Within LAK on r2SCAN geometries, InAlP2 (P-4m2) with Si on 12.5% of the In sites (1.4×10²¹ cm⁻³) (ordered alloy, periodic array of neutral dopants, at the undoped r2SCAN lattice, no spin-orbit coupling) (remark: not checked against measurements) is found to have a number of free electrons per dopant of 1. Within r2SCAN+rVV10, a gain peak (mostly the C-H stretch of CH3 bonded to N) in the infrared difference spectrum (after less before, reacting groups only, field normal to the surface, 20 cm-1 line width) of the step SiMe2(NMe2)2 → SiMe2(NMe2)* + NMe2* on clean (-111) facet of m-HfO2 (computational cell 1.3 nm² in area) (remark: not checked against measurements; the product may have lower forms) is found to have an infrared intensity gained (per cell, as that of one line of the same height) of 5.5 km/mol. Within r2SCAN+rVV10, the etch step HF(g) → F (on 1 Si) + H (on 1 N), with the surface's N-Si parted (HF splitting its H-F bond, starting over Si and N) on pristine (10-10) facet of β-phase Si3N4 (simulation box with 1.32 nm² in-plane area) (remark: not checked against measurements; other bonds change too) is found to have an energy of the same dissociation (from the separated reactants to its lowest product found, which may be bonded otherwise than in the equation) of -4.80 eV. Within PBEsol, W diffusion along the (11-22)[1-100] symmetric tilt grain boundary in hcp Ru (remark: the same calculation in r2SCAN missed its lab check) is found to have a migration barrier of the pair of substitutional W and a vacancy on Ru sites (along [1-100]) of 2.12 eV and a migration barrier of the pair of substitutional W and a vacancy on Ru sites (along [11-2-3]) of 1.43 eV.